At the r²SCAN level, Sr2MnZrS5 (Cmc21) shows an energy above hull (E_hull) of 19 meV/atom, a cohesive energy (E_coh) of 4.97 eV/atom and a calculated density of 3.81 g/cm³.
According to r²SCAN, Ba2O8Si3 (P21/c) (at 300 K) has an upper cut-off frequency enclosing 50% of the integrated spectral thermal conductivity κ(ω) of 49 cm^-1 and an upper cut-off frequency enclosing 90% of the integrated spectral thermal conductivity κ(ω) of 493 cm^-1.
At the r²SCAN+rVV10 level, BF7Sn2 (Pnma) shows a vibrational free energy F_vib at T = 50 K of 59 meV/atom, a vibrational free energy F_vib at T = 100 K of 54 meV/atom, a vibrational free energy F_vib at T = 200 K of 37 meV/atom, a vibrational free energy F_vib at T = 298 K of 11 meV/atom, a vibrational free energy F_vib at T = 600 K of -107 meV/atom and a vibrational free energy F_vib at T = 1000 K of -317 meV/atom.
According to r²SCAN+rVV10, BaBi2MgSr (Cmc21) (remark: without LO-TO splitting) has a highest phonon wavenumber at q = 0 (without LO–TO splitting) of 230 cm^-1.